Rb<sub>2</sub>LaNb<sub>2</sub>O<sub>7</sub> (space group Cmcm), r2SCAN-relaxed structure, c < b < a by PBEsol + Boltzmann transport with a constant relaxation time (remark: the same calculation in r2SCAN missed its lab check on Hall coefficients for a constant mean free path; the mean Hall coefficient's sign depends on the scattering that is assumed; may not be converged; so anisotropic that a polycrystal's value can lie far from the mean; numerically unsure, as it hardly conducts in one direction) => low-field Hall coefficient R<sub>0</sub> for H ∥ a at T = 295 K -11.3 ×10⁻¹⁰ m³/C, ordinary R<sub>H</sub> (B ∥ b, B → 0, 295 K) 17.9 ×10⁻¹⁰ m³/C, normal Hall coefficient at 295 K in a weak magnetic field parallel to c (negative for n-type conduction) 12.5 ×10⁻¹⁰ m³/C, direction-averaged initial slope dρ_H/dB of the ordinary Hall resistivity at 295 K (negative if electron-like) 6.38 ×10⁻¹⁰ m³/C
Cu<sub>3</sub>SbSe<sub>4</sub> (space group I-42m), at the r2SCAN equilibrium geometry by r2SCAN+SOC + Boltzmann transport with a constant mean free path (remark: the same calculation in r2SCAN missed its lab check) => low-field Hall coefficient R<sub>0</sub> for H ∥ a at T = 295 K 17.8 ×10⁻¹⁰ m³/C, normal Hall coefficient at 295 K in a weak magnetic field parallel to c (negative for n-type conduction) -4.29 ×10⁻¹⁰ m³/C, direction-averaged initial slope dρ_H/dB of the ordinary Hall resistivity at 295 K (negative if electron-like) 10.4 ×10⁻¹⁰ m³/C
BaAu2In2 (space group Pnma), r2SCAN structure, axes b < a < c by LAK + Boltzmann transport with a constant mean free path (remark: the same calculation in r2SCAN missed its lab check; so anisotropic that a polycrystal's value can lie far from the mean) => low-field Hall coefficient R<sub>0</sub> for H ∥ a at T = 295 K 1.25 ×10⁻¹⁰ m³/C, ordinary R<sub>H</sub> (B ∥ b, B → 0, 295 K) 6.82 ×10⁻¹⁰ m³/C, normal Hall coefficient at 295 K in a weak magnetic field parallel to c (negative for n-type conduction) 1.35 ×10⁻¹⁰ m³/C, direction-averaged initial slope dρ_H/dB of the ordinary Hall resistivity at 295 K (negative if electron-like) 3.14 ×10⁻¹⁰ m³/C
Y<sub>3</sub>Pd<sub>2</sub>Si<sub>3</sub> (space group Cmcm), r2SCAN-relaxed structure, a < b < c by r2SCAN+SOC + Boltzmann transport with a constant mean free path (remark: the same calculation in r2SCAN missed its lab check; so anisotropic that a polycrystal's value can lie far from the mean) => low-field Hall coefficient R<sub>0</sub> for H ∥ a at T = 295 K -3.99 ×10⁻¹⁰ m³/C, ordinary R<sub>H</sub> (B ∥ b, B → 0, 295 K) 7.13 ×10⁻¹⁰ m³/C, normal Hall coefficient at 295 K in a weak magnetic field parallel to c (negative for n-type conduction) 8.49 ×10⁻¹⁰ m³/C, direction-averaged initial slope dρ_H/dB of the ordinary Hall resistivity at 295 K (negative if electron-like) 3.88 ×10⁻¹⁰ m³/C
milotaite (PdSbSe), at the r2SCAN equilibrium geometry by HSE06 + Boltzmann transport with a constant mean free path (remark: the same calculation in r2SCAN missed its lab check; the mean Hall coefficient's sign depends on the scattering that is assumed) => initial slope dρ_H/dB of the ordinary Hall resistivity at 295 K (negative if electron-like) 6.30 ×10⁻¹⁰ m³/C
CaNiGa<sub>2</sub> (space group Cmcm), r2SCAN-optimized geometry with lattice parameters a < c < b by HSE06 + Boltzmann transport with a constant relaxation time (remark: the same calculation in r2SCAN missed its lab check on Hall coefficients for a constant mean free path) => low-field Hall coefficient R<sub>0</sub> for H ∥ a at T = 295 K -0.051 ×10⁻¹⁰ m³/C, ordinary R<sub>H</sub> (B ∥ b, B → 0, 295 K) 2.95 ×10⁻¹⁰ m³/C, normal Hall coefficient at 295 K in a weak magnetic field parallel to c (negative for n-type conduction) 0.088 ×10⁻¹⁰ m³/C, direction-averaged initial slope dρ_H/dB of the ordinary Hall resistivity at 295 K (negative if electron-like) 0.995 ×10⁻¹⁰ m³/C
L21 Pd<sub>2</sub>ScAl, at the r2SCAN equilibrium geometry by r2SCAN + Boltzmann transport with a constant relaxation time (remark: this method missed its lab check on Hall coefficients for a constant mean free path; the lattice has imaginary phonons at 295 K in one or more functionals) => initial slope dρ_H/dB of the ordinary Hall resistivity at 295 K (negative if electron-like) 0.637 ×10⁻¹⁰ m³/C
RuSn<sub>2</sub> (space group I4/mcm), at the r2SCAN equilibrium geometry by LAK + Boltzmann transport with a constant mean free path (remark: the same calculation in r2SCAN missed its lab check; a component's sign depends on the scattering that is assumed) => low-field Hall coefficient R<sub>0</sub> for H ∥ a at T = 295 K 1.84 ×10⁻¹⁰ m³/C, normal Hall coefficient at 295 K in a weak magnetic field parallel to c (negative for n-type conduction) 1.29 ×10⁻¹⁰ m³/C, direction-averaged initial slope dρ_H/dB of the ordinary Hall resistivity at 295 K (negative if electron-like) 1.66 ×10⁻¹⁰ m³/C
KCu4Sb2 (space group R-3m), r2SCAN structure by r2SCAN + Boltzmann transport with a constant relaxation time (remark: this method missed its lab check on Hall coefficients for a constant mean free path; the mean Hall coefficient's sign depends on the scattering that is assumed; so anisotropic that a polycrystal's value can lie far from the mean; numerically unsure, as it hardly conducts in one direction) => low-field Hall coefficient R<sub>0</sub> for H ∥ a at T = 295 K -5.72 ×10⁻¹⁰ m³/C, normal Hall coefficient at 295 K in a weak magnetic field parallel to c (negative for n-type conduction) 4.34 ×10⁻¹⁰ m³/C, direction-averaged initial slope dρ_H/dB of the ordinary Hall resistivity at 295 K (negative if electron-like) -2.37 ×10⁻¹⁰ m³/C
Ca<sub>2</sub>MgPd<sub>2</sub> (space group Immm), r2SCAN-relaxed structure, a < b < c by HSE06 + Boltzmann transport with a constant mean free path (remark: the same calculation in r2SCAN missed its lab check; the mean Hall coefficient's sign depends on the scattering that is assumed) => low-field Hall coefficient R<sub>0</sub> for H ∥ a at T = 295 K 0.714 ×10⁻¹⁰ m³/C, ordinary R<sub>H</sub> (B ∥ b, B → 0, 295 K) 0.261 ×10⁻¹⁰ m³/C, normal Hall coefficient at 295 K in a weak magnetic field parallel to c (negative for n-type conduction) 0.140 ×10⁻¹⁰ m³/C, direction-averaged initial slope dρ_H/dB of the ordinary Hall resistivity at 295 K (negative if electron-like) 0.371 ×10⁻¹⁰ m³/C
Pt5AlP (space group P4/mmm), r2SCAN structure by LAK + Boltzmann transport with a constant mean free path (remark: the same calculation in r2SCAN missed its lab check; a component's sign depends on the scattering that is assumed) => low-field Hall coefficient R<sub>0</sub> for H ∥ a at T = 295 K -0.699 ×10⁻¹⁰ m³/C, normal Hall coefficient at 295 K in a weak magnetic field parallel to c (negative for n-type conduction) 24.8 ×10⁻¹⁰ m³/C, direction-averaged initial slope dρ_H/dB of the ordinary Hall resistivity at 295 K (negative if electron-like) 7.80 ×10⁻¹⁰ m³/C
ScPtGa (space group Pnma), r2SCAN structure, axes b < a < c by LAK + Boltzmann transport with a constant mean free path (remark: the same calculation in r2SCAN missed its lab check; a component's sign depends on the scattering that is assumed; so anisotropic that a polycrystal's value can lie far from the mean) => low-field Hall coefficient R<sub>0</sub> for H ∥ a at T = 295 K 3.19 ×10⁻¹⁰ m³/C, ordinary R<sub>H</sub> (B ∥ b, B → 0, 295 K) -0.202 ×10⁻¹⁰ m³/C, normal Hall coefficient at 295 K in a weak magnetic field parallel to c (negative for n-type conduction) -0.702 ×10⁻¹⁰ m³/C, direction-averaged initial slope dρ_H/dB of the ordinary Hall resistivity at 295 K (negative if electron-like) 0.761 ×10⁻¹⁰ m³/C
CsK<sub>2</sub> (space group P6<sub>3</sub>/mmc), at the r2SCAN equilibrium geometry by r2SCAN+SOC + Boltzmann transport with a constant relaxation time (remark: the same calculation in r2SCAN missed its lab check on Hall coefficients for a constant mean free path) => low-field Hall coefficient R<sub>0</sub> for H ∥ a at T = 295 K -9.31 ×10⁻¹⁰ m³/C, normal Hall coefficient at 295 K in a weak magnetic field parallel to c (negative for n-type conduction) -4.78 ×10⁻¹⁰ m³/C, direction-averaged initial slope dρ_H/dB of the ordinary Hall resistivity at 295 K (negative if electron-like) -7.80 ×10⁻¹⁰ m³/C
K<sub>2</sub>Hg<sub>7</sub> (space group P-3m1), at the r2SCAN equilibrium geometry by r2SCAN+SOC + Boltzmann transport with a constant mean free path (remark: the same calculation in r2SCAN missed its lab check) => low-field Hall coefficient R<sub>0</sub> for H ∥ a at T = 295 K -2.13 ×10⁻¹⁰ m³/C, normal Hall coefficient at 295 K in a weak magnetic field parallel to c (negative for n-type conduction) 2.95 ×10⁻¹⁰ m³/C, direction-averaged initial slope dρ_H/dB of the ordinary Hall resistivity at 295 K (negative if electron-like) -0.441 ×10⁻¹⁰ m³/C
SrPd<sub>5</sub> (space group P6/mmm), at the r2SCAN equilibrium geometry by HSE06 + Boltzmann transport with a constant mean free path (remark: the same calculation in r2SCAN missed its lab check; the mean Hall coefficient's sign depends on the scattering that is assumed) => low-field Hall coefficient R<sub>0</sub> for H ∥ a at T = 295 K 0.392 ×10⁻¹⁰ m³/C, normal Hall coefficient at 295 K in a weak magnetic field parallel to c (negative for n-type conduction) 2.12 ×10⁻¹⁰ m³/C, direction-averaged initial slope dρ_H/dB of the ordinary Hall resistivity at 295 K (negative if electron-like) 0.969 ×10⁻¹⁰ m³/C
Zr<sub>5</sub>Sn<sub>3</sub>S (space group P6<sub>3</sub>/mcm), at the r2SCAN equilibrium geometry by PBEsol + Boltzmann transport with a constant mean free path (remark: the same calculation in r2SCAN missed its lab check; a component's sign depends on the scattering that is assumed; so anisotropic that a polycrystal's value can lie far from the mean) => low-field Hall coefficient R<sub>0</sub> for H ∥ a at T = 295 K -1.13 ×10⁻¹⁰ m³/C, normal Hall coefficient at 295 K in a weak magnetic field parallel to c (negative for n-type conduction) 0.658 ×10⁻¹⁰ m³/C, direction-averaged initial slope dρ_H/dB of the ordinary Hall resistivity at 295 K (negative if electron-like) -0.534 ×10⁻¹⁰ m³/C
HfRhSi (space group Pnma), r2SCAN-optimized geometry with lattice parameters b < a < c by r2SCAN + Boltzmann transport with a constant mean free path (remark: this method missed its lab check; a component's sign depends on the scattering that is assumed; the bands' parts of the mean Hall coefficient nearly cancel, so unequal scattering could change even its sign) => low-field Hall coefficient R<sub>0</sub> for H ∥ a at T = 295 K -0.924 ×10⁻¹⁰ m³/C, ordinary R<sub>H</sub> (B ∥ b, B → 0, 295 K) 2.12 ×10⁻¹⁰ m³/C, normal Hall coefficient at 295 K in a weak magnetic field parallel to c (negative for n-type conduction) 0.979 ×10⁻¹⁰ m³/C, direction-averaged initial slope dρ_H/dB of the ordinary Hall resistivity at 295 K (negative if electron-like) 0.724 ×10⁻¹⁰ m³/C
YNi<sub>2</sub>Ge<sub>2</sub> (space group I4/mmm), at the r2SCAN equilibrium geometry by PBEsol + Boltzmann transport with a constant mean free path (remark: the same calculation in r2SCAN missed its lab check) => low-field Hall coefficient R<sub>0</sub> for H ∥ a at T = 295 K 0.957 ×10⁻¹⁰ m³/C, normal Hall coefficient at 295 K in a weak magnetic field parallel to c (negative for n-type conduction) -0.916 ×10⁻¹⁰ m³/C, direction-averaged initial slope dρ_H/dB of the ordinary Hall resistivity at 295 K (negative if electron-like) 0.333 ×10⁻¹⁰ m³/C
Hf<sub>5</sub>ZnSb<sub>3</sub> (space group P6<sub>3</sub>/mcm), at the r2SCAN equilibrium geometry by LAK + Boltzmann transport with a constant relaxation time (remark: the same calculation in r2SCAN missed its lab check on Hall coefficients for a constant mean free path) => low-field Hall coefficient R<sub>0</sub> for H ∥ a at T = 295 K 7.13 ×10⁻¹⁰ m³/C, normal Hall coefficient at 295 K in a weak magnetic field parallel to c (negative for n-type conduction) -15.1 ×10⁻¹⁰ m³/C, direction-averaged initial slope dρ_H/dB of the ordinary Hall resistivity at 295 K (negative if electron-like) -0.286 ×10⁻¹⁰ m³/C
Ag5Pb2O6 (space group P-31m), r2SCAN structure by HSE06 + Boltzmann transport with a constant mean free path (remark: the same calculation in r2SCAN missed its lab check) => low-field Hall coefficient R<sub>0</sub> for H ∥ a at T = 295 K -7.09 ×10⁻¹⁰ m³/C, normal Hall coefficient at 295 K in a weak magnetic field parallel to c (negative for n-type conduction) -12.7 ×10⁻¹⁰ m³/C, direction-averaged initial slope dρ_H/dB of the ordinary Hall resistivity at 295 K (negative if electron-like) -8.96 ×10⁻¹⁰ m³/C
Nb4CuSi (space group P4/mcc), r2SCAN structure by r2SCAN + Boltzmann transport with a constant relaxation time (remark: this method missed its lab check on Hall coefficients for a constant mean free path; the mean Hall coefficient's sign depends on the scattering that is assumed; so anisotropic that a polycrystal's value can lie far from the mean) => low-field Hall coefficient R<sub>0</sub> for H ∥ a at T = 295 K -2.90 ×10⁻¹⁰ m³/C, normal Hall coefficient at 295 K in a weak magnetic field parallel to c (negative for n-type conduction) 0.577 ×10⁻¹⁰ m³/C, direction-averaged initial slope dρ_H/dB of the ordinary Hall resistivity at 295 K (negative if electron-like) -1.74 ×10⁻¹⁰ m³/C
Na2In (space group C2221), r2SCAN structure, axes a < c < b by LAK + Boltzmann transport with a constant mean free path (remark: the same calculation in r2SCAN missed its lab check; its Fermi surface is small, so slight doping could change this greatly) => low-field Hall coefficient R<sub>0</sub> for H ∥ a at T = 295 K -71.2 ×10⁻¹⁰ m³/C, ordinary R<sub>H</sub> (B ∥ b, B → 0, 295 K) -170 ×10⁻¹⁰ m³/C, normal Hall coefficient at 295 K in a weak magnetic field parallel to c (negative for n-type conduction) -228 ×10⁻¹⁰ m³/C, direction-averaged initial slope dρ_H/dB of the ordinary Hall resistivity at 295 K (negative if electron-like) -156 ×10⁻¹⁰ m³/C
rhombohedral Ni<sub>3</sub>S<sub>2</sub>, at the r2SCAN equilibrium geometry by HSE06 + Boltzmann transport with a constant mean free path (remark: the same calculation in r2SCAN missed its lab check) => low-field Hall coefficient R<sub>0</sub> for H ∥ a at T = 295 K -1.24 ×10⁻¹⁰ m³/C, normal Hall coefficient at 295 K in a weak magnetic field parallel to c (negative for n-type conduction) -1.44 ×10⁻¹⁰ m³/C, direction-averaged initial slope dρ_H/dB of the ordinary Hall resistivity at 295 K (negative if electron-like) -1.30 ×10⁻¹⁰ m³/C
CaZnGe (space group P6<sub>3</sub>/mmc), at the r2SCAN equilibrium geometry by r2SCAN+SOC + Boltzmann transport with a constant mean free path (remark: the same calculation in r2SCAN missed its lab check; the mean Hall coefficient's sign depends on the scattering that is assumed) => low-field Hall coefficient R<sub>0</sub> for H ∥ a at T = 295 K -113 ×10⁻¹⁰ m³/C, normal Hall coefficient at 295 K in a weak magnetic field parallel to c (negative for n-type conduction) 94.5 ×10⁻¹⁰ m³/C, direction-averaged initial slope dρ_H/dB of the ordinary Hall resistivity at 295 K (negative if electron-like) -43.5 ×10⁻¹⁰ m³/C